DFT results

crystal & symmetry & system & functional & elastic-constant Debye temperature T$_D$ [K] & observed \\
\hline
α-Ti & #194 & - & PBEsol & 401.8 & Debye temperature = 415 K (α, A3) \\
GaSrGeH & #156 & biaxially strained by +1.5% in the (0001) plane & PBEsol & 345.6 & - \\
B2AlP2As & P3m1 & - & PBEsol & 511.3 & - \\
NbC & #187 & - & LDA & 559.6 & NbC (Fm-3m): Debye temperature = 761 K (calorimetric, per gram-atom of alloy, low-temperature heat capacity) \\
AlCu & #187 & - & PBEsol & 429.1 & - \\
M-NbYO$_4$ & - & - & PBEsol & 505.9 & - \\
NaCl-type ScS & - & - & PBEsol & 508.9 & - \\
CdAg$_2$Au & #164 & - & PBEsol & 197.0 & - \\